Computed values

Cs2AgVS4 (Fddd) (at 300 K) was studied in r2SCAN+rVV10, where its third- to second-order force ratio F_3/F_2 in percent at classical thermal displacements equals 21, its percentage contribution of four-phonon processes to the scattering of heat-carrying phonons equals 29 and its percent of lattice heat conduction due to interband phonon tunneling equals 26.
Within hybrid DFT (HSE06), TaNbVO6 (P-31c) is found to have a clamped-ion dielectric permittivity ε(∞) of 7.25, a real part of the refractive index of 2.69, a linear birefringence of 0.195, a below-gap reflectance of 0.210 and an α_el of 16.2 Å³ per formula unit.
Within r2SCAN and r2SCAN+rVV10, BS2 (P21/c) is found to have a low-frequency dielectric constant of 4.6.
Within r2SCAN+rVV10, Ca2ZrSe4 (Pbam) (at 300 K) is found to have an a-axis phonon thermal conductivity κ_ph of 1.2 W/mK, a κ_L along b of 0.89 W/mK and a lattice thermal conductivity κ_l in the c direction of 2.5 W/mK.
Within DFT (r2SCAN), SrHfO3 (Pnma) is found to have a frequency of the strongest Raman-active phonon of 420 cm⁻¹, a Raman peak area percent (strongest line) of 16, a differential Raman cross section per unit volume of the strongest line of 20 ×10⁻⁹ per cm per sr, a Raman efficiency summed over all modes of 120 ×10⁻⁹ per cm per sr and an average electronic dielectric constant of 4.08.
Within DFT (r2SCAN), AgMg2GaS4 (I-42m) (at 300 K) is found to have a phonon thermal conductivity of 3.5 W/mK, a phonon thermal conductivity of the isotopically pure crystal of 3.5 W/mK, a κ_ph with boundary scattering for 100 nm grains of 2.1 W/mK, a phonon thermal diffusivity D_ph of 2.1 mm²/s, a C_V/V of 1.67 MJ/(m³ K) and a mode-heat-capacity-weighted average anharmonic linewidth as a percentage of frequency of 2.0.
Ta3SBr7 (Cm) (at 600 K) was studied in r2SCAN+rVV10, where its median mean free path (MFP) of heat-conducting phonons equals 27 nm, its thermal-conductivity-weighted median phonon group velocity equals 2.1 km s⁻¹ and its κ-weighted median phonon relaxation time equals 12 ps.
Within DFT (r2SCAN), Rb3P6N11 (P4132) is found to have a maximum phonon frequency of 1265 cm⁻¹, a first moment of the normalized phonon density of states of 548 cm⁻¹, a Debye temp. (from avg. phonon frequency) of 1051 K, a widest gap in the phonon density of states of 56 cm⁻¹, a ZPE of 101.9 meV atom⁻¹ and a specific heat at constant volume at 298 K of 0.498 kJ/(kg K).
Mg6ZrO8 (Fm-3m) was studied in DFT (r2SCAN), where its specific heat at constant volume at 298 K equals 0.780 kJ/(kg K).
Within DFT (r2SCAN), Ca2Bi2O2S3 (C2/m) is found to have an rms displacement of O along the a axis at 298 K of 0.105 Å, an RMS atomic displacement (O, b axis, 298 K) of 0.095 Å, an rms displacement of O along c at 298 K of 0.096 Å, an rms displacement of S along the a axis at 298 K of 0.115 Å, an RMS atomic displacement (S, b axis, 298 K) of 0.092 Å and an rms displacement of S along c at 298 K of 0.166 Å.
SrCa2S3 (P-3m1) was studied in DFT (r2SCAN), where its rms atomic displacement of strontium per Cartesian direction at 298 K equals 0.088 Å, its rms atomic displacement of calcium per Cartesian direction at 298 K equals 0.091 Å and its rms atomic displacement of sulfur per Cartesian direction at 298 K equals 0.088 Å.
Within DFT (r2SCAN), Ba2GaSbO6 (Fm-3m) is found to have a clamped-ion dielectric permittivity ε(∞) of 4.56, an ionic dielectric constant of 14.0, a real part of the refractive index of 2.13, a linear birefringence of 0.000, a below-gap reflectance of 0.131 and an α_el of 16.9 Å³ per formula unit.
Within DFT (r2SCAN), La3Cu3Sb4 (I-43d) is found to have an rms displacement of Cu along one axis at 0 K of 4.7 pm, an rms displacement of Cu along one axis at 300 K of 9.7 pm, an rms displacement of Sb along one axis at 0 K of 3.6 pm, an rms displacement of Sb along one axis at 300 K of 7.9 pm, an rms displacement of La along one axis at 0 K of 3.6 pm and an rms displacement of La along one axis at 300 K of 8.4 pm.
Within DFT (r2SCAN), CsZr2(PO4)3 (R-3c) is found to have an rms atomic displacement of cesium per Cartesian direction at 298 K of 0.146 Å, an rms atomic displacement of zirconium per Cartesian direction at 298 K of 0.065 Å, an rms atomic displacement of phosphorus per Cartesian direction at 298 K of 0.070 Å and an rms atomic displacement of oxygen per Cartesian direction at 298 K of 0.105 Å.
Zr(SO4)2 (Pnma) was studied in hybrid DFT (HSE06), where its clamped-ion dielectric permittivity ε(∞) equals 3.10, its real part of the refractive index equals 1.76, its linear birefringence equals 0.044, its below-gap reflectance equals 0.076 and its α_el equals 12.7 Å³ per formula unit.
CdZnGe2As4 (I-4) was studied in r2SCAN with spin–orbit coupling (remark: The undoped crystal's own electrons and holes change the coefficient by 10 μV/K or more up to 10¹⁹ per cm³ at 600 K and up to 10¹⁹ at 900 K, and the second set's often at heavier doping and lower temperature too. Those values, of which some even have their sign reversed, hang on the gap, and on giving electrons and holes the same relaxation time. r2SCAN usually makes a gap too narrow. HSE06 gives these bands a gap of 0.69 eV), where its undoped a-axis Seebeck coefficient at 300 K equals -348 uV/K, its undoped a-axis Seebeck coefficient at 600 K equals -170 uV/K, its undoped a-axis Seebeck coefficient at 900 K equals -119 uV/K, its intrinsic Seebeck coefficient along the c axis at 300 K equals -337 uV/K, its intrinsic Seebeck coefficient along the c axis at 600 K equals -168 uV/K and its intrinsic Seebeck coefficient along the c axis at 900 K equals -112 uV/K.